Simulation summary

At the r2SCAN+rVV10 level, Tl2SiSeS2 [P-1] shows a stiffness coefficient c45 of -0.9 GPa, a stiffness coefficient c46 of -0.4 GPa and a stiffness coefficient c56 of 0.2 GPa.